Calculated properties

[r2SCAN+U] AgCoF3 [R-3]: ΔHf = -1.85 eV/atom
[GGA-PBE] SrBiO2Br [P21/m]: ΔHf = -1.94 eV/atom
[GGA-PBE] scheelite-type CaZnF4: mass per unit volume = 3.76 g/cm³, E_compound − E_competing phases = 2 meV atom⁻¹, cohesive energy Ec = 4.38 eV/atom
[HSE] CaScMoO4 [Imma]: computed electronic band gap = 2.81 eV
[r²SCAN] K2NaTaSe6 [P-42m]: mass per unit volume = 4.11 g/cm³, cohesive energy Ec = 3.54 eV/atom
[r²SCAN] K4NiO4 [I-42m]: volume = 24.1 A^3/atom
[r²SCAN] Ir2BeZn [P4/mmm]: B0 = 247 GPa
[r2SCAN+rVV10] Rb3FeS3 [P21/c]: computed smallest direct band-gap energy Eg,dir = 1.70 eV
[r2SCAN+U] Ag7Ni2Cl11 [C2/m]: computed electronic band gap = 1.34 eV
[r2SCAN+rVV10] Zr2PTe2 [R-3m]: net spin moment = 0.00 μB per atom
[r²SCAN] BaMgCdAs2 [I-4m2]: ΔHf = -0.94 eV/atom
[r²SCAN] Ba2CaWO6 [Fm-3m]: mass per unit volume = 6.65 g/cm³, E_compound − E_competing phases = -67 meV atom⁻¹, cohesive energy Ec = 6.19 eV/atom